First-principles data

[DFT (LDA)] t-HfO2:Be (P42/nmc) with 3.12% Be on the cation sublattice and 1.56% charge-compensating V_O on the O sublattice, lattice-matched to the polar phase's (111) plane under +2% biaxial strain, own minimum-energy orientation, cation disorder from a single Hf31BeO63 SQS (remark: not checked against measurements; the tetragonal cell is distorted, and is tetragonal only on average): average high-frequency dielectric constant ε_∞ = 5.05
[DFT (LDA)] Lu-Nb co-doped m-HfO2 (P21/c), 12.5 cat% Lu and 12.5 cat% Nb, zero pressure, one Hf24Lu4Nb4O64 SQS (remark: not checked against measurements): average high-frequency dielectric constant ε_∞ = 5.20
[r2SCAN+rVV10] tetragonal (P42/nmc) HfO2 with Sn on 3.12% of the cation sites, stress-free, one quasi-random Hf31SnO64 cell (remark: not checked against measurements): average high-frequency dielectric constant ε_∞ = 4.76
[DFT-r2SCAN] Si-doped t-Hf0.5Zr0.5O2 (P42/nmc, 6.25% Si on cation sites), lattice-matched to the polar phase's (001) plane under +2% biaxial strain, own minimum-energy orientation, cation disorder from a single Hf15Zr15Si2O64 SQS (remark: not checked against measurements; the tetragonal cell is distorted, and is tetragonal only on average): average high-frequency dielectric constant ε_∞ = 4.65
[DFT-HSE06] polar orthorhombic (Pca21) ZrO2 with Ni on 9.38% of the cation sites and compensating vacancies on 4.69% of the O sites, stress-free, one quasi-random Zr29Ni3O61 cell (remark: not checked against measurements): average high-frequency dielectric constant ε_∞ = 4.58
[DFT-r2SCAN] t-HfO2:Ca (P42/nmc) with 6.25% Ca on the cation sublattice and 3.12% charge-compensating V_O on the O sublattice, lattice-matched to the polar phase's (001) plane under -2% biaxial strain, own minimum-energy orientation, cation disorder from a single Hf30Ca2O62 SQS (remark: not checked against measurements; the tetragonal cell is distorted, and is tetragonal only on average): average high-frequency dielectric constant ε_∞ = 4.62
[DFT-r2SCAN] monoclinic (P21/c) Hf0.5Zr0.5O2 with Sc on 12.5% of the cation sites and Nb on 12.5% of the cation sites, stress-free, one quasi-random Hf12Zr12Sc4Nb4O64 cell (remark: not checked against measurements): average high-frequency dielectric constant ε_∞ = 4.89
[DFT-PBEsol] t-Hf0.5Zr0.5O2:Ba (P42/nmc) with 3.12% Ba on the cation sublattice and 1.56% charge-compensating V_O on the O sublattice, lattice-matched to the polar phase's (111) plane under -2% biaxial strain, own minimum-energy orientation, cation disorder from a single Zr16Hf15BaO63 SQS (remark: not checked against measurements; the tetragonal cell is distorted, and is tetragonal only on average): average high-frequency dielectric constant ε_∞ = 5.20
[DFT (LDA)] monoclinic (P21/c) ZrO2 with Se on 1.56% of the anion sites, Zr32O63Se supercell, cell shape and volume relaxed to zero stress (remark: not checked against measurements): average high-frequency dielectric constant ε_∞ = 5.50
[r2SCAN+rVV10] tetragonal (P42/nmc) HfO2 co-doped with Gd on 3.12% and Sc on 3.12% of the cation sites, with compensating vacancies on 1.56% of the O sites, zero pressure, one Hf30GdScO63 SQS (remark: not checked against measurements; the tetragonal cell is distorted, and is tetragonal only on average): average high-frequency dielectric constant ε_∞ = 4.70
[DFT (LDA)] monoclinic (P21/c) ZrO2 with Al on 6.25% of the cation sites, Ga on 6.25% of the cation sites and compensating vacancies on 3.12% of the O sites, stress-free, one quasi-random Zr28Al2Ga2O62 cell (remark: not checked against measurements): average high-frequency dielectric constant ε_∞ = 5.08
[r2SCAN+rVV10] tetragonal (P42/nmc) HfO2 with Ge on 18.8% of the cation sites, stress-free, one quasi-random Hf26Ge6O64 cell (remark: not checked against measurements; the tetragonal cell is distorted, and is tetragonal only on average): average high-frequency dielectric constant ε_∞ = 4.60